Simulation summary

Within r²SCAN+rVV10, one Cr atom on free-standing monolayer 1H-MoSe2 with O in place of one Se of the upper face (where it lands from above) (remark: this method missed its lab check) is found to have a height above the mid-plane of the sheet of 2.87 Å. Within r²SCAN ΔSCF on r²SCAN+rVV10 geometries, a C atom (in a molecule with no bond to the surface; bonded to 3 H and C) of intact adsorbed Si(nPr)(OMe)3 on amorphous SiO2 surface at a coverage of 4.1 OH per nm² (surface concentration Γ = 0.69 nm⁻²) (remark: not checked against measurements; one small patch, and a learned potential made the glass; the surface is metastable, as it has a lower form) is found to have a core-level C 1s binding-energy shift (relative to C bonded to 3 H and C in gaseous Si(nPr)(OMe)3) of -0.96 eV, an initial-state part of the C 1s shift (relative to C bonded to 3 H and C in gaseous Si(nPr)(OMe)3) of 0.00 eV and a final-state (screening) part of the C 1s shift (relative to C bonded to 3 H and C in gaseous Si(nPr)(OMe)3) of -0.96 eV. Within B3LYP-D4/C-PCM with no outer waters, the monocation [Pt(C2H3O2)(H2O)3]⁺ in water solution (square planar, singlet, ligand bound by 1 carboxyl O; ligand, in any protonation state: acetate) is found to have a harmonic wavenumber of the highest-frequency mode of 3765 cm^-1. Within PBEsol on rescaled r²SCAN geometries, a freestanding NW (wire axis ∥ [2-1-10], D = 1.51 nm) of Ru (ruthenium) in #194 (36 atoms per unit cell) (remark: functionals differ widely on its moments; its moments gain little, and may vanish with more k-points) is found to have a density of states at the Fermi level of 1.26 states/(eV atom). substitutional silver on an titanium site in a-TiN (avg. over sites) was studied in r2SCAN meta-GGA (remark: not checked against measurements; a learned potential made the glass; only 1 site gave a value; sites were chosen for an easy hop of the host's atom), where its activation barrier for a jump into an adjacent vacant Ti site equals 0.57 eV and its vacancy-mechanism activation energy referenced to Ti self-diffusion, ΔEm − Eb with Eb positive for attraction equals -0.21 eV. Within HISS + one-dimensional multiphonon theory with HSE06 coupling, a Cr dopant on an Al site (Cr(Al)) in α-alumina (spin magnetic moments of 2 and 3 μB in charge states +1 and 0, respectively) (remark: such values missed their lab check badly, and real capture can be far faster) is found to have a direct MPE hole capture cross section at room temperature (initial charge 0) of 1.1e-16 cm². Within transition-state theory on rev-vdW-DF2//r²SCAN+rVV10, the reaction MoO2Cl2 → MoO2Cl* + Cl* at a full inhibitor layer of acetic acid (bound by AcOH → C2H3O2* + ½ H2; 7.4 per nm²) on bare W(110) (1.48 nm² cell, gas at 10 Pa) (remark: not checked against measurements; from a constrained structure, not a true saddle; the inhibitors move aside, over an unknown barrier; with estimated vibrations) is found to have a log10 kr (reverse reaction, kr in s⁻¹) at 400 °C of 9.5. Within HSE06 hybrid DFT, the H interstitial near the SiO2/Si(001) interface (model 3) (5.6 Å from interface 1 in a-SiO2, bonded to 1 O for q = +1 and to 1 Si for q = -1) (remark: one site in one model; one charge is only metastable; a lower state of another sort isn't counted; this method missed its lab check; includes rebonding) is found to have a 1D configuration coordinate offset ΔQ, charge states +1/0 of 4.7 amu^½ Å.